Calculations on the reaction CH3Cl* → CH3* + Cl* on Al-terminated Ni2Al3(10-11) with rev-vdW-DF2 (remark: not checked against measurements) yield a Δ_rE for separately adsorbed species of -2.64 eV.
Calculations on Al on Zr's site next to C on O's site in monoclinic ZrO2 (P21/c) (charge 0, spin 1/2, on the O site with 3 Zr at a mean 2.09 Å, about C1 symmetry, nucleus: Zr with 7 O at 2.06 to 2.29 Å and 1 C at 2.78 Å, 2.78 Å from the atom with the most spin) with r2SCAN on HSE06 geometries (remark: this charge is never the stable one; the isotropic part lacks core polarization; in a test radical the isotropic part was over 25% off the all-electron value) yield a ⁹¹Zr dipolar hyperfine term T (A∥ = a_iso + 2T) of -2.50 MHz.
Calculations on the removal of one surface atom as YCl3(g) on hydroxylated bixbyite Y2O3(111), with 3.1 bridging OH per nm², after adsorbing 2.1 HCl per nm² (1.94 nm² cell) with r2SCAN+rVV10 (remark: not checked against measurements; a rebuilt layer, which a real surface needn't reach; an upper bound) yield an energy cost of removal at the easiest site found, with any ligands abstracted from the surface of 8.88 eV.
Calculations on the reaction Al(C2H5)2Cl* → Al(C2H5)Cl* + C2H5* on Al-terminated D023-ZrAl3(110) with RPBE//rev-vdW-DF2 (remark: this method puts whole depositions too far uphill) yield a Δ_rE for separately adsorbed species of -0.31 eV.
With DFT-HSE06, we obtain for a substitutional Ru impurity at the Al site (Ru_Al) in 2H-aluminium nitride (charge q = -1, electron spin 1, symmetry ≈ C_3v) (remark: the ground state is unsure) a spin population summed over all Al atoms of 0.15 electrons, a spin population summed over all N atoms of 0.38 electrons and a spin population summed over all Ru atoms of 1.47 electrons.
Calculations on an O atom (neighbours Zn at 1.92 Å (which has 4 O), Zn at 2.07 Å (5 O), In at 2.08 Å (5 O)) in amorphous InZnO_x (In/Zn = 5/1) (quenched sample no. 7, free of defects, convolved with a 1 eV broadening function, energies calibrated on the observed peak of ZnO) with r2SCAN with a full core hole (remark: such values missed their lab check; a learned potential made the glass) yield an O K-edge XANES onset energy at σ = 0.25 Mb of 531.23 eV, a center of gravity of the O K-edge absorption from 528 to 548 eV of 538.17 eV and a X-ray energy at which the O K-edge absorption has its only peak of 534.5 eV.
With r2SCAN on r2SCAN+rVV10 geometries, we obtain for one N2 molecule in amorphous GeSe (at one cell's lowest site, centred 2.22 Å from the nearest atom of the undisturbed glass, closest contact N to Ge 2.95 Å) (remark: not checked against measurements; a learned potential made the glass; bonds of the glass change) a solution energy (relative to the free gas, negative if bound) of 0.67 eV.
With DD-PBE0 on HSE06 geometries, we obtain for a substitutional Os impurity at the In site (Os_In) in cubic indium sesquioxide (charge +2, spin 3/2, on the In site with 6 O at a mean 2.18 Å, about S6 symmetry, nucleus: Os with 6 O at 1.97 to 1.98 Å, part of the defect and with the most spin) a site spin magnetisation (Voronoi-cell integration) of 2.120 electrons.
With ωB97M-V/SMD//B3LYP-D4, we obtain for the aqueous cleavage of the Sc-N bond of ScCl2(H2O)-NHSc(OH)2(H2O) (a cluster model of ScN) by F⁻ (3 further explicit waters, etchant at 1 mol/L, a path on which the metal first binds the new group) (remark: this method missed its lab check; includes the metal's uptake of water; the metal may hold too few waters; forms with a further bridge, which can be much lower, were left out) an E_el(reactant complex) − E_el(separated reactants) of -184.0 kJ mol⁻¹, a TS1 electronic energy relative to the free reactants (Sc-F bond forms) of -151.0 kJ mol⁻¹, a ΔE_el of the intermediate vs. separated reactants (scissile bond intact, new non-aqua ligand on the metal) of -200.3 kJ mol⁻¹, an electronic energy of the second transition state (Sc–N bond breaking with hydrogen transfer) with respect to the isolated reactants of -141.2 kJ mol⁻¹ and an electronic energy of the post-reaction complex with respect to the separated reactants of -255.2 kJ mol⁻¹.
With RPBE on r2SCAN geometries, we obtain for a neutral Si vacancy in IrSi (Pnma) (rich limits set by the pure elements or spontaneous vacancies, ignoring other compounds) (remark: not checked against measurements) an E_f (Ir-rich) of 1.91 eV and an E_f (Si-rich) of 3.24 eV.
Calculations on the band of the umbrella of CH3 bonded to Al (one mode per cell) at the reacting site after the step AlMe3 → AlMe2* + Me* on Ru(0001) + 1/4 ML O (hcp hollows, 2×2) (1.0 nm² supercell) with DFT-PBEsol (remark: not checked against measurements; the product may have lower forms) yield an I_IR per cell (E ⊥ surface) of 1.6 km/mol.
Calculations on the reaction Hf(N(CH3)2)3(NH2)(Cp)* → Hf(N(CH3)2)3Cp(NH)* + H* on Hf/N-terminated HfN(100) with RPBE//rev-vdW-DF2 (remark: this method puts whole depositions too far uphill) yield a Δ_rE for separately adsorbed species of -0.98 eV.
Calculations on a Si atom (bonded to 1 H at 1.75 Å and 4 C at 1.90 to 1.96 Å; bonded to the added H; 5.2 Å into the 4H-SiC from the interface) at interstitial H (charge -1; 3.8 Å into the 4H-SiC from the interface) in a stack of SiO2/4H-SiC(11-20) structure after nitridation with PBEsol ΔSCF on HSE06 geometries (remark: atoms' shifts narrowly missed their lab check; one small model of the interface; the frozen core made Si's shifts 12% too large in test molecules) yield a Si 2p core-level shift relative to the mean binding energy inside defect-free 4H-SiC of -0.54 eV, a Si 2p initial-state shift with respect to the average binding energy in the interior of the 4H-SiC without the defect of -0.48 eV and a total minus initial-state Si 2p core-level shift, both referenced to the mean line inside defect-free 4H-SiC of -0.06 eV.
Calculations on aniline adsorbed on bare 4H-SiC(11-20) (coverage 0.93 per nm², intact) with r2SCAN+rVV10 (remark: this method missed its lab check) yield an adsorbate binding energy E_b (more negative = stronger binding) of -4.49 eV.
With r2SCAN with a full core hole, we obtain for an O atom (neighbours Zn at 2.07 Å (which has 4 O), Zn at 2.07 Å (4 O), In at 2.09 Å (4 O), In at 2.21 Å (5 O); 2.73 Å from the defect) at an O vacancy (charge +2; the missing O was bonded to 2 In, 1 Ga and 1 Zn; nearest metals Zn at 1.9 Å, Ga at 2.0 Å, In at 2.3 Å, In at 3.1 Å and In at 3.6 Å) in reduced-density amorphous InGaZnO4 (ρ = 5.24 g cm⁻³) (broadening of 1 eV, energy axis shifted so the ZnO peak matches experiment) (remark: not checked against measurements; a learned potential made the glass; includes a lasting rearrangement of the glass) an O K-edge absorption cross section at the 1st of 4 peaks of 1.03 Mb, a peak absorption cross section at the oxygen K edge (2nd peak out of 4) of 0.53 Mb, a σ_peak (O K-edge XAS, peak 3 of 4) of 0.57 Mb and a maximum cross-section of the 4th of 4 peaks in the O K-edge absorption spectrum of 0.51 Mb.
With harmonic transition-state theory on RPBE//rev-vdW-DF2, we obtain for the reaction Mo(PhEt)2* → Mo(cyclo[C(CHCH3)CHCHCHCHCH])(PhEt)* + H* on Mo(321) precovered with 7.8 H per nm² (1.67 nm² cell, PhEt: ethylbenzene) (remark: an adsorbate's ring lies on the surface, and has nearly left its metal; may be too fast, as any rise to the separated fragments isn't counted) a log10 k_f(200 °C) in s⁻¹ of 4.0, a log10 k_f(300 °C) in s⁻¹ of 5.5 and a log10 k_f(400 °C) in s⁻¹ of 6.5.
With DFT-r2SCAN, we obtain for Na on Ni's site in amorphous Ni50Zr50 (mean over sites) (remark: not checked against measurements; a learned potential made the glass; only 1 site gave a value; sites were chosen for an easy hop of the host's atom) an E_b(solute–V_Ni), neighbouring pair, positive for attraction of 0.19 eV and a hopping barrier to a neighbouring vacant Ni site of 0.12 eV.
Calculations on the etch step (*C)3CH + O(g) → (*C)3C• + OH(g) (O• taking H) on diamond(111), with one H on each top C atom (0.88 nm² cell) with r2SCAN+rVV10 (remark: this method missed its lab check on barriers; a spin crossing wasn't calculated; no saddle was found; semilocal DFT tends to lower or remove radicals' barriers; the barrier from the intact adsorbed state is unknown) yield an activation energy referenced to the starting configuration of the path of 0.00 eV.
With r2SCAN+rVV10, we obtain for the etch step (*Si)3Si(OH) + H2O(g) + NH3(g) → (*Si)2Si(OH)2 + *SiH + NH3(g) (H2O breaking the Si-Si back bond, with NH3 as the proton's relay) on H-Si(111) surface with each top Si atom singly terminated (1.15 nm² supercell) (remark: the saddle covers only part of the step) a change Δp in the outward component of the cell's electric dipole moment from the starting surface to the activated complex of 0.35 e Å, a charge q on the reacting O at the TS geometry by Hirshfeld partitioning of -0.29 e and a charge q on the reacting N at the TS geometry by Hirshfeld partitioning of -0.14 e.
Calculations on the reaction N-H* + Al(iBu)3 → N-Al(iBu)2* + isobutane (first ligand exchange) on (0001) surface of β-Si3N4 covered with NH2 (6.0 nm⁻²) and NH (6.0 nm⁻²) (1.50 nm² surface cell) with HSE06-D3(BJ)//r2SCAN+rVV10 (remark: not checked against measurements) yield a binding energy of the reactant to the surface (negative if bound) of -1.87 eV, a net energy change from isolated reactants to isolated products of -1.60 eV, an overall reaction energy at the most favourable site found (isolated reactants → isolated products) of -1.89 eV, a ΔE_rxn from separated reactants to products still adsorbed on the surface of -1.96 eV and an energy required to desorb the gaseous product of 0.36 eV.
With DFT (LDA), we obtain for rock salt GaN with Ca on 18.8% of the cation sites and compensating vacancies on 6.25% of the N sites (stress-free, one quasi-random Ga39Ca9N45 cell) (remark: the same calculation in r2SCAN+rVV10 missed its lab check) an energy referenced to the wurtzite polymorph of 399.6 meV per formula unit.
Calculations on Si on C's site near the interface of Al2O3 on 4H-SiC(0001) (0.5 Å into the 4H-SiC from interface 2, the C face, (000-1), of 4H-SiC against Al2O3, at a site bonded to 1 O + 3 Si) with DFT-HSE06 (remark: one site in one model; not converged with the cell's size; this method missed its lab check) yield a (+1/0) charge transition level above the VBM of amorphous Al2O3 of 2.99 eV and a depth of the (+1/0) defect level below the conduction band edge of amorphous Al2O3 of 2.44 eV.
With PBEsol on r2SCAN+rVV10 geometries, we obtain for a freestanding polar orthorhombic (Pmn2_1) HfO2 (101) slab with 6 cation layers (Miller indices on a 3.4 × 5.1 × 3.8 Å lattice, 2 H2O per 26 Å² cell on each face, face names set by the polarization of the unrelaxed cut) (remark: not checked against measurements; the film left that phase as it relaxed, and what it became depends on the search; sensitive to the arrangement of H) an E_vac(P+ face) − E_vac(P− face) of 0.09 eV.
With HSE06 on r2SCAN geometries, we obtain for an O atom (bonded to 5 Zn; to 4 Zn without the defect; 3.49 Å from the defect) at an O vacancy (charge +2; the missing O was bonded to 4 Zn; nearest metals Zn at 2.0 Å, Zn at 2.1 Å, Zn at 2.3 Å, Zn at 2.5 Å and Zn at 3.3 Å) in amorphous InZnO_x (In/Zn = 1/5) (remark: such values missed their lab check; a learned potential made the glass; includes a lasting rearrangement of the glass) a C_Q(¹⁷O) of -2.89 MHz.